Compound; System; Method; Remark; Result
a-InGaZnO4 obtained at a quenching rate of 270 K ps⁻¹; "O atom (bonded to 2 Ga and 1 Zn; to 3 Ga and 1 Zn without the defect; 2.01 Å from the defect) at an O vacancy (charge +2; the missing O was bonded to 1 In, 1 Ga and 2 Zn; nearest metals Ga at 2.2 Å, In at 2.4 Å, Zn at 2.7 Å, Zn at 2.9 Å and Ga at 3.3 Å)"; HSE06 on r²SCAN geometries; "such values missed their lab check; a learned potential made the glass"; ¹⁷O quadrupolar coupling constant C_Q 5.05 MHz
non-crystalline In–Ga–Zn oxide with [In]:[Ga]:[Zn] = 4:1:1; "O atom (bonded to 1 In and 2 Ga; to 2 In and 2 Ga without the defect; 2.77 Å from the defect) at an O vacancy (charge +2; the missing O was bonded to 2 In and 2 Ga; nearest metals Ga at 2.2 Å, In at 2.3 Å, In at 2.5 Å, Ga at 2.8 Å and Zn at 3.3 Å)"; HSE06 on r²SCAN geometries; "such values missed their lab check; a learned potential made the glass; includes a lasting rearrangement of the glass"; ¹⁷O quadrupolar coupling constant C_Q 4.09 MHz
non-crystalline In–Ga–Zn oxide with [In]:[Ga]:[Zn] = 4:2:3; "O atom (neighbours Zn at 1.88 Å (which has 4 O), In at 2.05 Å (4 O), In at 2.17 Å (6 O); 2.76 Å from the defect) at interstitial H (charge -1; as H on metal; nearest metals In at 2.0 Å, In at 2.0 Å, In at 2.3 Å, Zn at 3.0 Å and Zn at 3.0 Å)"; DFT (r2SCAN); "such values missed their lab check; a learned potential made the glass; usually not the lowest form at this charge; includes a lasting rearrangement of the glass"; "¹⁷O quadrupolar coupling constant C_Q 3.37 MHz; EFG asymmetry parameter η 0.32"
a-In-Ga-O (cation ratio In:Ga = 1:1); "O atom (bonded to 1 In and 2 Ga; 2.89 Å from the defect) at interstitial H (charge +1; as a hydroxyl; nearest metals Ga at 2.3 Å, Ga at 2.3 Å, Ga at 2.5 Å, Ga at 2.9 Å and In at 3.2 Å)"; DFT (r2SCAN); "such values missed their lab check; a learned potential made the glass"; "¹⁷O quadrupolar coupling constant C_Q 5.42 MHz; EFG asymmetry parameter η 0.87"
a-In-Zn-O (cation ratio In:Zn = 1:3); "O atom (bonded to 2 In and 2 Zn; 2.51 Å from the defect) at interstitial H (charge -1; as a hydroxyl; nearest metals Zn at 2.0 Å, Zn at 2.2 Å, Zn at 2.6 Å, In at 2.6 Å and Zn at 2.7 Å)"; HSE06 on r²SCAN geometries; "such values missed their lab check; a learned potential made the glass; it may ionize in a larger cell; metals trap two of the electrons, and in HSE06 such forms are almost never as stable as charge +1"; ¹⁷O quadrupolar coupling constant C_Q 1.94 MHz
non-crystalline In–Ga–Zn oxide with [In]:[Ga]:[Zn] = 3:1:1; "O atom (bonded to 3 In and 1 Ga; 2.42 Å from the defect) at an O vacancy (charge +2; the missing O was bonded to 3 In; nearest metals In at 2.1 Å, In at 2.2 Å, In at 2.3 Å, In at 3.2 Å and In at 3.3 Å)"; LAK on r²SCAN geometries; "such values missed their lab check; a learned potential made the glass"; ¹⁷O quadrupolar coupling constant C_Q -3.33 MHz
non-crystalline In–Ga–Zn oxide with [In]:[Ga]:[Zn] = 1:3:6; "O atom (bonded to 1 Ga and 3 Zn; to 1 Ga and 2 Zn without the defect; 2.94 Å from the defect) at interstitial H (charge -1; as a hydroxyl; nearest metals Zn at 2.4 Å, Zn at 2.4 Å, Zn at 2.6 Å, Ga at 2.7 Å and Ga at 2.8 Å)"; LAK on r²SCAN geometries; "such values missed their lab check; a learned potential made the glass; metals trap two of the electrons, and in HSE06 such forms are almost never as stable as charge +1; includes a lasting rearrangement of the glass"; ¹⁷O quadrupolar coupling constant C_Q -3.66 MHz
amorphous In2O3; "O atom (bonded to 3 In; 3.74 Å from the defect) at an O vacancy holding one H (charge +1; as H on metal; the missing O was bonded to 3 In; nearest metals In at 1.9 Å, In at 2.3 Å, In at 2.4 Å, In at 3.4 Å and In at 4.0 Å)"; LAK on r²SCAN geometries; "such values missed their lab check; a learned potential made the glass"; ¹⁷O quadrupolar coupling constant C_Q 4.02 MHz
a-Ga-Zn-O (cation ratio Ga:Zn = 1:1); "O atom (bonded to 2 Ga and 2 Zn; to 2 Ga and 1 Zn without the defect; 3.07 Å from the defect) at an O vacancy (charge +2; the missing O was bonded to 2 Ga and 1 Zn; nearest metals Ga at 1.9 Å, Ga at 2.0 Å, Zn at 2.2 Å, Zn at 3.1 Å and Ga at 3.2 Å)"; HSE06 on r²SCAN geometries; "such values missed their lab check; a learned potential made the glass"; ¹⁷O quadrupolar coupling constant C_Q 3.22 MHz
non-crystalline In–Ga–Zn oxide with [In]:[Ga]:[Zn] = 1:4:1; "O atom (bonded to 3 Ga; 3.56 Å from the defect) at an O vacancy holding one H (charge +1; as H on metal; the missing O was bonded to 3 Ga; nearest metals Ga at 1.8 Å, Ga at 2.0 Å, Ga at 2.1 Å, Ga at 2.8 Å and Ga at 3.4 Å)"; LAK on r²SCAN geometries; "such values missed their lab check; a learned potential made the glass"; ¹⁷O quadrupolar coupling constant C_Q 5.37 MHz
a-In-Zn-O (cation ratio In:Zn = 5:1); "O atom (bonded to 4 In; 3.32 Å from the defect) at an O vacancy (charge +2; the missing O was bonded to 1 In and 2 Zn; nearest metals In at 2.4 Å, Zn at 2.4 Å, Zn at 2.7 Å, In at 3.6 Å and In at 3.7 Å)"; HSE06 on r²SCAN geometries; "such values missed their lab check; a learned potential made the glass; the sign means little, as η is near 1"; ¹⁷O quadrupolar coupling constant C_Q -2.38 MHz
non-crystalline In–Ga–Zn oxide with [In]:[Ga]:[Zn] = 5:1:6; "O atom (bonded to 2 In and 1 Ga; 2.47 Å from the defect) at an O vacancy holding one H (charge -1; as H on metal; the missing O was bonded to 3 In; nearest metals In at 1.9 Å, In at 2.2 Å, In at 2.4 Å, In at 2.5 Å and Ga at 3.6 Å)"; HSE06 on r²SCAN geometries; "such values missed their lab check; a learned potential made the glass; it may ionize in a larger cell; metals trap two of the electrons, and in HSE06 such forms are almost never as stable as charge +1; includes a lasting rearrangement of the glass"; ¹⁷O quadrupolar coupling constant C_Q 5.41 MHz
a-In-Zn-O (cation ratio In:Zn = 2:1); O atom (bonded to 3 In and 1 Zn at 2.02 to 2.26 Å), melt-quench model no. 2, without defects; DFT (r2SCAN); "such values missed their lab check; a learned potential made the glass"; "¹⁷O quadrupolar coupling constant C_Q 2.85 MHz; EFG asymmetry parameter η 0.47"
non-crystalline In–Ga–Zn oxide with [In]:[Ga]:[Zn] = 1:3:2; O atom (bonded to 2 In and 2 Ga at 1.91 to 2.55 Å), melt-quench model no. 3, without defects; HSE06 on r²SCAN geometries; "such values missed their lab check; a learned potential made the glass"; ¹⁷O quadrupolar coupling constant C_Q 4.01 MHz
non-crystalline In–Ga–Zn oxide with [In]:[Ga]:[Zn] = 10:1:1; "O atom (bonded to 4 In; 3.82 Å from the defect) at an O vacancy holding one H (charge +1; as H on metal; the missing O was bonded to 3 In; nearest metals In at 1.9 Å, In at 2.2 Å, In at 2.8 Å, In at 3.3 Å and In at 3.6 Å)"; DFT (r2SCAN); "such values missed their lab check; a learned potential made the glass"; "¹⁷O quadrupolar coupling constant C_Q 4.79 MHz; EFG asymmetry parameter η 0.24"
non-crystalline In–Ga–Zn oxide with [In]:[Ga]:[Zn] = 1:2:1; O atom (bonded to 1 In and 2 Ga at 1.85 to 2.09 Å), melt-quench model no. 4, without defects; LAK on r²SCAN geometries; "such values missed their lab check; a learned potential made the glass"; ¹⁷O quadrupolar coupling constant C_Q 5.52 MHz